{"formula": "BaB2PbO6", "sg": "R-3, rhombohedral", "case": "(10-10) biaxial strain, ε_∥ = +3%, ε_⊥ = 0", "xc": "PBEsol", "remark": "without LO-TO splitting", "highest Γ-point phonon frequency [1/cm]": 1168}
{"formula": "ordered Mg0.2Hg0.8Te", "sg": "R3m, rhombohedral", "xc": "PBEsol", "min. optical phonon freq. at Γ (imag. as negative) [1/cm]": 15.84, "κ_l,avg (300 K) [W/(m K)]": 1.456, "in-plane (⊥ c) lattice thermal conductivity at room temperature [W/(m K)]": 1.704, "mean κ_lat of the monoisotopic crystal at room temperature [W/(m K)]": 1.463}
{"formula": "Sc2LaSi6", "sg": "P6/mmm, hexagonal", "xc": "PBEsol", "remark": "doubtful", "electron-phonon resistivity at 300 K [μΩ cm]": 47.7}
{"formula": "GaAl3P3Sb", "sg": "Cm, monoclinic", "case": "-2% [010] uniaxial strain", "xc": "PET-OMat-S (machine-learned potential)", "volume [Å³/atom]": 22.8}
{"formula": "CaZrSn2O7", "sg": "C2, monoclinic", "xc": "r2SCAN", "min. optical phonon freq. at Γ (imag. as negative) [1/cm]": 63.14, "mean clamped-ion dielectric constant": 3.547, "orientationally averaged refractive index in the long-wavelength limit": 1.883}
{"formula": "Zn2As2O7", "sg": "C2/m", "case": "on the lattice of Mn2As2O7", "xc": "G0W0+BSE", "refractive index n at 589 nm with electron-hole interaction": 1.869}
{"formula": "Sn2Cd3S2Te3", "sg": "C2/m, monoclinic", "case": "fixed Sn2Ge3S2Te3 cell", "xc": "r2SCAN", "remark": "without LO-TO splitting", "highest Γ-point phonon frequency [1/cm]": 253}
{"formula": "Ga5AlSb5As", "sg": "P3m1", "xc": "r2SCAN", "remark": "doubtful: the gap is so narrow that the bands may be inverted", "harmonic mean of the directional hole effective masses [m_0]": 0.104}